Simulation summary

- B1 caesium iodide: DD-RSH-CAM with spin-orbit coupling calculated band gap 6.44 eV; vs experimental value: CsI (CsCl type, Pm-3m): band gap 6.1 eV
- CdHg₄Pb₂F₁₀ [I4/mmm, no. 139], gap: HSE06, wavelength: 589, thickness: 500: r2SCAN with independent particles and HSE06's gap spread of the onset of absorption between polarisations 0.65 eV, absorption coefficient at 589 nm 0.00 per μm, limiting solar efficiency of a film 500 nm thick 0.1 %, electronic permittivity by independent particles 3.82, Abbe number 19.7
- ZrAg₂Tl₂S₄ [C222, no. 21]: r2SCAN+rVV10 formation energy -0.75 eV per atom
- RbFeBrCl2 [Ibam]: r2SCAN largest altermagnetic splitting 0.16 eV, mean altermagnetic splitting 0.043 eV, lead of the best altermagnetic order over the best other 26.4 meV per magnetic atom
- CuBi₂CsS₄ [Cmc2₁, no. 36], gap: HSE06, wavelength: 589, thickness: 500: r2SCAN+rVV10 with independent particles and HSE06's gap electronic permittivity by independent particles 10.15
- LuBr3 [P63/mmc]: HSE06+D3 magnetic moment 0.00 μB per atom
- ScAgTe₂ [R-3m, no. 166]: HSEsol volume 25.9 Å³ per atom
- WIrB4 [P-6m2]: r2SCAN density 12.38 g/cm³, energy above competing phases 54 meV/atom, cohesive energy 6.88 eV/atom, states at Fermi level 0.31 per eV per atom
- HgAg₂Pd₃Te₂ [Pmma, no. 51]: r2SCAN+rVV10 volume 19.3 Å³ per atom
- Be₄CaBaP₄ [Cmmm, no. 65]: r2SCAN volume 17.0 Å³ per atom
- Al₃CdNi₂Sc₃ [P-6, no. 174]: r2SCAN volume 17.0 Å³ per atom
- KOsO4 [I41/a]: r2SCAN largest atomic moment 0.30 μB, magnetisation 0.00 T, lead of parallel spins over the best other order -14 meV per magnetic atom
- Fe₂Mn₂ThSi₄ [P4mm, no. 99]: r2SCAN volume 13.8 Å³ per atom
- Rh₂SrB₂ [I4/mmm, no. 139]: PBE formation energy -0.53 eV per atom
- MnWB₂ [Amm2, no. 38]: r2SCAN formation energy -0.44 eV per atom
- DySCl [P2₁/c, no. 14]: r2SCAN volume 24.5 Å³ per atom
- PdLaSi₃ [I4mm, no. 107]: PBE magnetic moment 0.00 μB per atom
- P₂NHBr₆ [P1, no. 1]: r2SCAN+D3 density 3.28 g/cm³
- CdNaCl₃ [R-3m, no. 166]: HSE06+D3 magnetic moment 0.00 μB per atom
- Al₂VCs₂As₄ [P4₂/mcm, no. 132]: r2SCAN+rVV10 bulk modulus 33 GPa
- ν-dysprosium orthoborate: PBE density 6.41 g/cm³, energy above competing phases 26 meV/atom; vs experimental value: density 7.113 g/cm³ (χ-DyBO3 (triclinic), polymorph made under high pressure)
- Be₇Os₃B₇ [Cm, no. 8]: r2SCAN volume 8.0 Å³ per atom
- Al₂AcGe₂ [P-3m1, no. 164]: r2SCAN volume 23.8 Å³ per atom
- Cu6TaVS8 [F-43m]: r2SCAN density 4.49 g/cm³, energy above competing phases -1 meV/atom, cohesive energy 4.45 eV/atom